DFT results

HfIr intermetallic [P4/mmm] / DFT-LDA / B<sub>0</sub>: 249 GPa
Pd<sub>3</sub>Ni<sub>7</sub> intermetallic [C2/m] / PET-OMat-S (machine-learned potential) / B<sub>0</sub>: 189 GPa